r2SCAN meta-GGA run on cubic Mg₃Mo₂Al₁₈ (space group Fd3̄m) finished: Mo-site Vzz = -2.11 ×10²¹ V/m², quadrupole asymmetry parameter for molybdenum = 0.00, Mo NQCC (absolute value) = 1.13 MHz, highest NQR transition frequency for Mo = 0.338 MHz